Computed values

Q: What does PBEsol give for Cs4PF(100) [Pmn21] (film thickness 8.5 Å) (remark: doubtful)?
A: The electronic density of states near the Fermi level (within about 0.2 eV) is 0.429 states/eV per atom.

Task: estimate the PBEsol result for CoCuTe4(001) [P21/c] (film thickness 6.3 Å).
Answer: γ_surf 0.47 J m⁻²

Task: estimate the PBE+D3(BJ) result for the (110) surface of Si2N2O [Cmc21] (9.4 Å film).
Answer: conduction band minimum below the vacuum level 3.04 eV

Q: What does r²SCAN give for Si substituting for Al in In2AlN3 [P3m1] (1 in 4)?
A: The ΔE_sub is 1.82 eV.